First-principles data

Formula	Space group	Case	Theory	Result
V2Se3	C2/m	(20-1) surface	r²SCAN+rVV10	IP 5.54 eV
PtSnTe	P213	-	DFT-r2SCAN	shear modulus 61 GPa; Young's modulus 153 GPa